With PET-MAD (a learned potential), we obtain for O hopping along Si³⁺-BH(for O)-Ge(for Si⁴⁺) at a Si(110)/SiO2 interface, model D (across 28: Si-O-Si 158°) a formation energy referenced to the atom in crystalline Si of -1.42 eV and an energy change ΔE of the diffusion jump of 1.84 eV.

Calculations on the In-on-Si defect in atomic layer 4 (site 1, next to 4 Si atoms) of the Si/amorphous Ti0.50Si0.50 junction, sample 3 with r2SCAN (VASP, relaxed) yield a segregation energy relative to the bulk of -0.778 eV, an electron barrier height shift of 0.579 eV and a dopant-induced volume change ΔV of 6.05 Å^3.

Calculations on a Σ9(221) grain boundary in Cu with C in hole 1 and C in hole 2 with PET-MAD (a learned potential) yield an average segregation energy per defect of -0.0329 eV, a grain boundary excess energy of 0.821 J/m^2 and a GB excess volume of 0.768 Å.

With PET-MAD (a learned potential), we obtain for oxygen on a monolayer of Al on Mg on Al(111) at +10.5% strain an E_ads(O) at 1/4 ML of -5.28 eV, a differential adsorption energy of oxygen on going from 1/4 to 1/2 monolayer of -5.66 eV, a differential O chemisorption energy (1/2 → 1 ML) of -6.40 eV and an O–surface stretching frequency at 1/4 ML of 325 1/cm.

Calculations on oxygen on a monolayer of Pb on Pb on Y(0001) at +5.5% strain with BEEF-vdW (Quantum ESPRESSO, free layers: 2, layers: 4, spin orbit: False) yield an E_ads(O) at 1/4 ML of -1.83 eV, a work function at 1/4 ML relative to the clean surface of 0.098 eV and an O–surface stretching frequency at 1/4 ML of 199 1/cm.

Calculations on O/Mg/Pt/Mg(0001) at -4.5% strain with PET-MAD (a learned potential) yield an E_ads(O) at 1/4 ML of -5.43 eV, a differential adsorption energy of oxygen on going from 1/4 to 1/2 monolayer of -5.28 eV, a differential O chemisorption energy (1/2 → 1 ML) of -4.26 eV and an O–surface stretching frequency at 1/4 ML of 367 1/cm.

Calculations on a Σ11(113) grain boundary in Mo with O in hole 1 with LDA (CP2K, unrelaxed, basis: double-ζ polarised) yield a specific resistance γR of 0.985 fΩ m².

Calculations on the Pb diffusion jump via O-Zn-O, with Zn occupying the Si⁴⁺ site, in SiO2/Si(001) interface model B (around site 8, ∠Si-O-Si = 134° and 144°) with PET-MAD (a learned potential) yield a formation energy referenced to the atom in crystalline Si of -0.992 eV and a migration barrier of 1.13 eV.

Calculations on a Σ3(112) twin boundary in tungsten with silicon replacing the host atom at the small-volume site in a 2-fold supercell with PET-MAD (a learned potential) yield an average segregation energy per defect of -0.572 eV, a grain boundary excess energy of 0.364 J/m^2 and a GB excess volume of 0.590 Å.

Calculations on a Σ = 17 (410) CSL boundary in copper whose loose site and tight site are each occupied by a substitutional sulfur impurity with LDA (CP2K, unrelaxed, minimal basis) yield a specific resistance γR of 0.662 fΩ m².

Calculations on the interfacial Sb jump in Si(110)/SiO2 (model C, O-Si⁴⁺-O route around site 5, ∠Si-O-Si 129°/154°, strain ε = +2.4%) with PET-MAD (a learned potential) yield a formation energy referenced to the atom in crystalline Si of 3.70 eV and an energy change ΔE of the diffusion jump of -0.667 eV.

With PET-MAD (a learned potential), we obtain for the S-doped Mo Σ9(221) grain boundary (S replacing Mo at the open site) containing a tight-site vacancy an average segregation energy per defect of -2.38 eV and a GB excess volume of 0.524 Å.

Calculations on a Σ7(123) grain boundary in W with O at interstitial site 1 with r2SCAN yield an average segregation energy per defect of -3.26 eV and a GB excess volume of 0.436 Å.

Calculations on the Si⁰–Si²⁺–O diffusion pathway for arsenic in the +1 charge state at the interface between (110) silicon and SiO2 (model A, entry 40: Si–Si = 2.33 Å, Si–O–Si = 145°) with HSE06 yield an energy change ΔE of the diffusion jump of 1.76 eV and a migration barrier of 2.54 eV.

Calculations on a Σ9(114) grain boundary in Co, second form, with F in hole 1 and C in hole 3 with PET-OMATPES (a learned potential) yield an average segregation energy per defect of -1.02 eV, a grain boundary excess energy of -0.0480 J/m^2 and a GB excess volume of 0.572 Å.

With BEEF-vdW (Quantum ESPRESSO), we obtain for O/Pt/Pd/Pt(111) at +1% strain an E_ads(O) at 1/4 ML of -1.18 eV, a differential adsorption energy of oxygen on going from 1/4 to 1/2 monolayer of -0.647 eV, a work function at 1/4 ML relative to the clean surface of 0.20 eV and an O–surface stretching frequency at 1/4 ML of 402 1/cm.

With a tunnelling model on HSE06 with spin–orbit coupling, we obtain for a-Ti0.50Si0.50/Si (wide contact sample 1, dopant: B_Si, plane 5, site 8, NN: 4 Si) a log₁₀ of contact resistivity ρc in Ω-cm² of -8.81.

With r2SCAN (VASP, free layers: 2, k points: 12, layers: 4, spin orbit: False), we obtain for oxygen adsorbed on Pt(111) an E_ads(O) at 1/4 ML of -1.21 eV and a work function at 1/4 ML relative to the clean surface of 0.06 eV.

Calculations on O/Ni/Cu/Ni(111) at +4.1% strain with the mean of r2SCAN and BEEF-vdW yield an E_ads(O) at 1/4 ML of -2.78 eV, a differential adsorption energy of oxygen on going from 1/4 to 1/2 monolayer of -1.90 eV, a differential O chemisorption energy (1/2 → 1 ML) of -0.376 eV, an O–surface stretching frequency at 1/4 ML of 467 1/cm and an energy change on swapping the surface and subsurface layers under oxygen of 0.39 eV atom⁻¹.

With PET-MAD (a learned potential), we obtain for the B diffusion step along O-Si⁴⁺-O (site 4, θ(Si-O-Si) = 115°, 117°) in an amorphous SiO2 network with a VO defect an energy change ΔE of the diffusion jump of 0.984 eV and a migration barrier of 2.63 eV.

With BEEF-vdW (VASP), we obtain for O2 on strained Ru(0001) (ε = +2%) with 3/4 ML O* a dissociation barrier of O2 of 0.20 eV, an adsorption energy of dissociatively adsorbed O2 of -3.23 eV and a work function prior to adsorption of O2 of 6.63 eV.

Calculations on As for Ge in plane 3 (site 4, with 1 Ti, 1 Ge and 3 Si as neighbours) at a contact of amorphous Ti0.33(Si,Ge)0.67 on Si0.5Ge0.5, sample 4 with r2SCAN (VASP, relaxed) yield a segregation energy relative to the bulk of -0.301 eV, an electron barrier height shift of -0.323 eV and a dopant-induced volume change ΔV of 0.750 Å^3.

With r2SCAN (VASP, relaxed), we obtain for N hopping along Ge(for Si⁰)-Si¹⁺-S(for O) at a Si(111)/SiO2 interface, model A (entry 19: Si-Si 2.30 Å, Si-O-Si 135°) a formation energy referenced to the atom in crystalline Si of -1.02 eV and a migration barrier of 2.32 eV.

With a tunnelling model on r2SCAN (VASP, relaxed), we obtain for sample 4 of the Si0.5Ge0.5/amorphous Ni0.50(Si,Ge)0.50 junction with Si replaced by P at site 4 of plane 2 (neighbour shell of 1 Ni, 2 Ge and 2 Si) a log₁₀ of contact resistivity ρc in Ω-cm² of -9.08.